We ran RPBE on diffusion of the interstitial Cu along the Σ13 (31-40) twin boundary in WC-type TaN (remark: not checked against measurements; a path might leave an antisite behind) and found that its minimum migration barrier over directions, relative to the bulk value is -1.63 eV and its migration barrier in the easiest direction minus the bulk's, plus the segregation energy is -7.05 eV. When diffusion of the pair of substitutional Cl and a vacancy on Cu sites along the Σ5 (310)[001] symmetric tilt grain boundary in θ-CuAl2 is calculated with RPBE (remark: not checked against measurements; a path might leave an antisite behind; the defect's lowest form includes an antisite, and might come apart; a lower path may exist), the minimum migration barrier over directions, relative to the bulk value is 0.21 eV and the migration barrier in the easiest direction minus the bulk's, plus the segregation energy is -0.59 eV.